First-principles data

PBE0-D3(BJ)/SMD//B3LYP-D4 predicts that the aqueous cleavage of the Si-C bond of SiF3-CH3 (a cluster model of a low-k organosilicate) by HF2⁻ (6 further explicit waters, etchant at 1 mol/L, associative path) (remark: this method missed its lab check) has a Gibbs energy of the reactant complex relative to the separated reactants (25 °C) of 33.9 kJ/mol, a Gibbs energy of the first intermediate relative to the separated reactants (adduct, 25 °C) of 10.3 kJ/mol, a Gibbs energy of the second transition state relative to the separated reactants (Si-F forms and H transfer, 25 °C) of 42.4 kJ/mol, a Gibbs energy of the second intermediate relative to the separated reactants (adduct, 25 °C) of 32.1 kJ/mol, a Gibbs energy of the third transition state relative to the separated reactants (Si-C breaks and H transfer, 25 °C) of 115.0 kJ/mol and a Gibbs energy of the product complex relative to the separated reactants (25 °C) of -80.7 kJ/mol.
rev-vdW-DF2 predicts that the reaction Mo(CH3C(CH2)(CH3)N)* → Mo* + CH3C(CH2)(CH3)N* on Si-terminated hexagonal MoSi2(10-11) (remark: the saddle has no imaginary mode on a rigid slab; the surface itself rearranges; the barrier may be too low, as DFT didn't follow the whole path; a much lower path may exist) has a Mo-N distance in the transition state (breaking bond) of 3.12 Å, a net Bader charge on the adsorbate in the transition state of -1.81 e and a zero-point correction to the forward barrier of 0.02 eV.
rev-vdW-DF2 gives the band of the symmetric Mo-O stretch of O bonded to Mo and Ru (one mode per cell) at the reacting site after the step MoO2Cl2 → MoO2Cl* + Cl* on bare Ru(0001) surface (computational cell 1.0 nm² in area) (remark: not checked against measurements; the product may have lower forms) an infrared intensity (per cell, field normal to the surface) of 1.0 km/mol.
rev-vdW-DF2 gives an adlayer of atomic Si on Co/Si-terminated CoSi(100) (1.17 nm² cell) (remark: not checked against measurements) a mean formation energy per adsorbate (0.9 per nm², against SiH4(g) and H2(g)) of -0.31 eV, a mean formation energy per adsorbate (2.6 per nm², against SiH4(g) and H2(g)) of -0.44 eV, a mean formation energy per adsorbate (12.8 per nm², against SiH4(g) and H2(g)) of -0.42 eV, a mean formation energy per adsorbate (13.7 per nm², against SiH4(g) and H2(g)) of -0.40 eV and a mean formation energy per adsorbate (15.4 per nm², against SiH4(g) and H2(g)) of -0.34 eV.
optB88-vdW//rev-vdW-DF2 predicts that Mo(cyclo[C(CHCH3)CHCHCHCH]) adsorbed on Mo(110) (remark: the same calculation in rev-vdW-DF2 missed its lab check) has a formation energy (against Mo(s), CH4(g) and H2(g)) of 5.86 eV.
ωB97X-D3(BJ) gives gaseous HfMe3⁻ (singlet, anion of: trimethylhafnium) a Hf-C distance (center to ligand) of 2.244 Å, a smallest C-Hf-C angle of 118 degrees and a largest C-Hf-C angle of 119 degrees.
transition-state theory on optB88-vdW//r²SCAN+rVV10 gives the reaction Ru(chd)(CO)3 → C9H7O3Ru* + H* (by C-H scission; Ru(chd)(CO)3 = tricarbonyl(1,3-cyclohexadiene)ruthenium) on clean (001) surface of C54-TiSi2 (in-plane cell area 1.57 nm², pressure of the gas 10 Pa) (remark: r2SCAN+rVV10 missed its lab check on sticking probabilities; includes a rearrangement of the surface; the adsorbed molecule has a nearly broken bond; the slab has a lower form; with estimated vibrations) a Arrhenius activation energy of the reaction from the adsorbed state (250 °C) of 0.83 eV and a log10 of the rate constant of the reaction from the adsorbed state in s⁻¹ (250 °C) of 4.9.
r²SCAN with semicore states predicts that an O atom (bonded to 1 In and 3 Zn at 1.92 to 2.09 Å) in amorphous In-Zn oxide (In:Zn = 1:2) (defect-free, quenched sample 1) (remark: such values missed their lab check; a learned potential made the glass) has a quadrupole coupling C_Q of ¹⁷O of 1.30 MHz.
r²SCAN+rVV10 predicts that NEt3 adsorbed on TiN(111), with a full layer of O in the places of the next N, and H on one O in three (coverage 1.08 per nm², reacted: C6H16N (with H from the surface, unbound)) (remark: not checked against measurements; an idealized termination; other products may be lower) has a reactive adsorption energy from the gas (negative if exothermic) of -1.35 eV.
HSE06 on r²SCAN geometries gives an O atom (bonded to 1 In and 2 Ga; 3.56 Å from the defect) at interstitial H (charge -1; as a hydroxyl; nearest metals Ga at 2.4 Å, In at 2.6 Å, Ga at 2.7 Å, Ga at 2.9 Å and Zn at 3.1 Å) in amorphous InGaZnO4 cooled from the melt at 3 K/ps (remark: such values missed their lab check; a learned potential made the glass; metals trap two of the electrons, and in HSE06 such forms are almost never as stable as charge +1) a quadrupole coupling C_Q of ¹⁷O of 5.79 MHz.
optB88-vdW on rev-vdW-DF2 geometries gives an ordered monolayer of the alkene C14H28 (Si-H* + R-CH=CH2 → Si-CH2CH2R*, R = dodecyl) on (111) face of Si with one Si–H bond per top-layer atom (surface density 3.91 molecules per nm², 2 in each cell) (remark: this kind of calculation missed its lab check; such changes were mostly too negative) a change in work function on coating (the step in the vacuum level, with no band bending) of -0.75 eV.
PBEsol at r²SCAN's lattice predicts that H_i-La_Zr in monoclinic ZrO2 (P2_1/c, monoclinic) (charge state -2, C1 symmetry) has a mean distance from H to 2 Zr neighbours (for the defect's H, 72-site cell, one k-point) of 2.101 Å.
detailed balance with unit sticking on r²SCAN+rVV10//rev-vdW-DF2 gives CH4 on Al-terminated Al3Ta(110) (remark: the same calculation in rev-vdW-DF2 missed its lab check on binding energies) a log10 of the desorption rate constant in s⁻¹ (200 °C) of 11.4, a log10 of the desorption rate constant in s⁻¹ (300 °C) of 11.4 and a log10 of the desorption rate constant in s⁻¹ (400 °C) of 11.4.
one-shot HSE06 on r²SCAN+rVV10 orbitals and geometries gives an isolated slab with 6 metal-atom layers built from bulk antipolar Pbca HfO2 in the (100) orientation (Miller indices referred to a 10.0 × 5.2 × 5.0 Å cell, clean surface) (remark: not checked against measurements; the k-mesh can miss a band edge) an electron affinity (from the bulk band edge, mean of both faces) of 2.56 eV.
B2GP-PLYP-D3(BJ)//ωB97X-D3(BJ) predicts that the gas-phase dissociative ionization e⁻ + SiHEt2 → SiHEt + C2H5⁺ + 2 e⁻ (remark: not checked against measurements) has a thermochemical threshold energy at 0 K of 10.70 eV.
RPBE//rev-vdW-DF2 predicts that the bond scission of adsorbed CH2C(C)NCHC that gives CHC(C)NCHC* and H* on nickel (111) (remark: not checked against measurements) has a reaction energy (each species adsorbed separately) of 0.17 eV.
ωB97M(2)//PBE0-D3(BJ) gives the gas-phase reaction BCl2(OiPr) → BCl2(OH) + propene (remark: not checked against measurements) an activation enthalpy at 298 K (one step) of 232.1 kJ/mol.
hybrid DFT (HSE06) predicts that the Au_Si defect in beta-Si3N4 (P6_3/m, hexagonal) (charge +1, spin 1, about C1 symmetry, nucleus: N with 2 Si at 1.69 to 1.70 Å and 1 Au at 2.14 Å, 3.14 Å from the atom with the most spin) has a principal ¹⁴N hyperfine value (smallest in size) of 10.8 MHz, a principal ¹⁴N hyperfine value (middle in size) of 13.2 MHz, a principal ¹⁴N hyperfine value (largest in size) of 41.5 MHz and a core-polarization part of the isotropic ¹⁴N hyperfine coupling of -10.7 MHz.
PBE0-D3(BJ)/SMD//B3LYP-D4 with no outer waters predicts that the aqueous conversion of [Y(NO3)(H2O)7]²⁺ (capped square antiprismatic, singlet, ligand bound by 2 O) to [Y(NO3)(H2O)6]²⁺ (square antiprismatic, singlet, ligand bound by 2 O) (balanced by liquid water; ligand, in any protonation state: nitrate) (remark: not checked against measurements) has a standard Gibbs energy change at 25 °C of -6.9 kJ/mol.
r²SCAN on HSE06 geometries gives the Li_Ga defect in GaN (charge +1, spin 3/2, about Cs symmetry, nucleus: Ga with 4 N at 1.93 to 1.95 Å, 1.95 Å from the atom with the most spin) (remark: a lower, rearranged state exists; the ground state is unsure; the isotropic part lacks core polarization; in a test radical the isotropic part was over 25% off the all-electron value) an isotropic ⁶⁹Ga hyperfine coupling a of -33.1 MHz and an axial ⁶⁹Ga hyperfine coupling b (A∥ = a + 2b) of 0.45 MHz.
HSE06 on r²SCAN geometries gives slip by 1/2[1-10] on the (111) plane in GaSb (F-43m, cubic) (glide set) (remark: not checked against measurements; the cell has little or no gap) a unstable stacking fault energy (also relaxed sideways) of 1137 mJ/m².
r²SCAN ΔSCF on r²SCAN+rVV10 geometries gives a Si atom (in C5H16NSi2; bonded to N and 2 C, and to Ru of the surface) of reacted SiMe3(NHSiMe3) (split into C5H16NSi2 (on Ru) and CH3 (on Ru)) on clean RuAl(110) surface (coverage 1.00 × 10¹⁴ cm⁻²) (remark: its lab check passed, but had no case like this; other products may be lower) a core-level Si 2p3/2 binding energy (from the Fermi level, calibrated to one measured line) of 99.95 eV.
rev-vdW-DF2 with HSE06 band edges gives the Mn_Ge defect in GeSi3 (P-4m2, tetragonal) (ordered compound, μ_i set to the pure elements) (remark: not checked against measurements) a formation energy with Fermi level in mid gap of 1.96 eV and a most stable charge with Fermi level in mid gap of 0.00 e.
LAK on r²SCAN geometries predicts that the metal atom (of those within 4 Å) whose 1s level changes most at an O vacancy (charge +2) in amorphous indium gallium zinc oxide with an atomic ratio of In:Ga:Zn = 1:3:2 (remark: such values missed their lab check; a learned potential made the glass; most sites include a lasting rearrangement of the glass) has a size of the quadrupole coupling C_Q of ⁶⁷Zn (mean over 9 sites where that is Zn) of 34.8 MHz, a size of the quadrupole coupling C_Q of ⁶⁷Zn (lowest of 9 sites where that is Zn) of 8.6 MHz, a size of the quadrupole coupling C_Q of ⁶⁷Zn (highest of 9 sites where that is Zn) of 53.9 MHz, a scatter (1σ) of the size of the quadrupole coupling C_Q of ⁶⁷Zn (over 9 sites where that is Zn) of 16.7 MHz, a size of the quadrupole coupling C_Q of ⁶⁷Zn (mean over the 3 sites where it's bonded to 3 O) of 51.3 MHz and a size of the quadrupole coupling C_Q of ⁶⁷Zn (mean over the 4 sites where it's bonded to 4 O) of 21.2 MHz.
ωB97M-V//ωB97X-D3(BJ) gives removal of one neutral NCO fragment from the free AsCl2(NCO)⁻ ion to leave AsCl2⁻ (remark: not checked against measurements; a ground state's spin is unsure) a dissociation energy at 0 K of 3.32 eV.
r²SCAN+rVV10//rev-vdW-DF2 gives SiH2Cl adsorbed on Si-terminated ZrSi2(021) (axes c < a < b) (remark: the same calculation in rev-vdW-DF2 missed its lab check) a formation energy (against SiH4(g), HCl(g) and H2(g)) of -2.04 eV.
r²SCAN+rVV10 predicts that the reaction O-[C3H9Si]* + Hf(NMe2)4 → O-Hf(NMe2)3* + [C3H9Si]NMe2 (Hf(NMe2)4 = tetrakis(dimethylamido)hafnium) at a full inhibitor layer of (dimethylamino)trimethylsilane (bound by SiMe3(NMe2) + H* → SiC3H9* + C2H7N; 0.7 per nm²) on methylated amorphous SiO2 (a model of SiOCH), with 2.8 Si-CH3 and 1.4 OH per nm² (1.45 nm² cell) (remark: an unconfirmed saddle; one patch of a glass that a learned potential made; the slab may have a lower form) has a Bader charge of the reacting O atom at the transition state of -1.68 e, a Bader charge of the reacting Si atom at the transition state of 3.01 e, a Bader charge of the reacting Hf atom at the transition state of 2.42 e and a Bader charge of the reacting N atom at the transition state of -1.26 e.
B3LYP-D4/C-PCM predicts that the first transition state in the aqueous cleavage of the Si-O bond of Si(OSiH3)2(OH)-OSiH3 (a cluster model of SiO2) by HF (3 further explicit waters, etchant at 1 mol/L, associative path; at this point: Si-F forms and 2 H transfers) has a Si-O distance (bond to the leaving group) of 1.682 Å, a magnitude of the imaginary frequency of 155 cm-1, a Si-F distance (forming bond) of 2.092 Å and an angle between the forming bond and the bond to the leaving group of 177 degrees.
rev-vdW-DF2 with spin-orbit coupling predicts that a 4-layer stack of MoSe2 in AbA CaC AbA BaB stacking (sites lettered from the bottom, anions in capitals) (remark: not checked against measurements) has a calculated band gap of 0.9 eV.
DFT (PBEsol) predicts that rutile TiO2 with 2 Al for Ti and 1 O vacancy in 8 formula units (lowest arrangement found, (101) film at +2% biaxial strain, space group P1, the ideal rutile cell's axes) (remark: not checked against measurements; undoped rutile TiO2 comes out much too soft; includes local shifts around the defects) has a mean polar displacement of Ti along a of 0.058 Å, a mean polar displacement of Ti along b of 0.056 Å and a mean polar displacement of Ti along c of 0.047 Å.
DFT (r2SCAN) predicts that Ru migration by the vacancy mechanism in ZrC (Fm-3m) (on C's site, paired with a vacancy of C, rich limits set by the pure elements or spontaneous vacancies, ignoring other compounds) (remark: this method missed its lab check; diffusion in real samples may be far faster) has an activation energy of diffusion with equilibrium vacancies (Zr-rich) of 1.78 eV and an activation energy of diffusion with equilibrium vacancies (C-rich) of 2.92 eV.
RPBE on r²SCAN geometries predicts that an Al atom dissolved interstitially in amorphous Ta2N (starting positions at the largest voids, after relaxation, mean over sites) (remark: not checked against measurements; a learned potential made the glass; the glass settled further at some sites) has a solution energy (against bulk Al) of 0.09 eV.